First-principles data

r2SCAN+rVV10 gives BaCuSb (space group P6_3/mmc, No. 194) a root mean square atomic displacement (Ba, ∥ c, 298 K) of 0.100 Å, a root-mean-square displacement of barium perpendicular to the c axis at 298 K of 0.100 Å, a root mean square atomic displacement (Cu, ∥ c, 298 K) of 0.121 Å, a root-mean-square displacement of copper perpendicular to the c axis at 298 K of 0.102 Å, a root mean square atomic displacement (Sb, ∥ c, 298 K) of 0.106 Å and a root-mean-square displacement of antimony perpendicular to the c axis at 298 K of 0.083 Å.
r2SCAN+rVV10 predicts that BaCuScTe2Se (space group Cmcm, No. 63) has a square root of the a-axis mean-square displacement of Se at 298 K of 0.092 Å, an rms vibrational amplitude of Se in the b direction at 298 K of 0.100 Å and a root mean square atomic displacement (Se, ∥ c, 298 K) of 0.090 Å.
r2SCAN predicts that SrTa4O11 (space group P6322) has a root mean square atomic displacement (Sr, ∥ c, 298 K) of 0.071 Å, a root-mean-square displacement of strontium perpendicular to the c axis at 298 K of 0.077 Å, a root mean square atomic displacement (Ta, ∥ c, 298 K) of 0.053 Å, a root-mean-square displacement of tantalum perpendicular to the c axis at 298 K of 0.072 Å, a root mean square atomic displacement (O, ∥ c, 298 K) of 0.076 Å and a root-mean-square displacement of oxygen perpendicular to the c axis at 298 K of 0.087 Å.
r2SCAN gives CaNbSbO6 (space group P-31c) a root mean square atomic displacement (O, ∥ c, 298 K) of 0.091 Å and a root-mean-square displacement of oxygen perpendicular to the c axis at 298 K of 0.087 Å.